Calculated properties

r2SCAN+rVV10 gives a surface O atom (bonded to 2 H and Hf; donating an H bond to O; 0.1 Å below the adsorbate-free surface's top heavy atom) beside reacted SiCl4 (split into Cl3Si (on O) and Cl (on Hf)) on amorphous HfO2 with 6.7 OH groups/nm² (surface coverage 0.84 nm⁻²) (remark: one small patch, and a learned potential made the glass; other products may be lower) a d_min(O–H) of 0.96 angstrom, a longest O–H bond of 1.00 angstrom, a bond length d(O-Hf) of 2.27 angstrom and a H···O hydrogen-bond length (as donor) of 1.67 angstrom.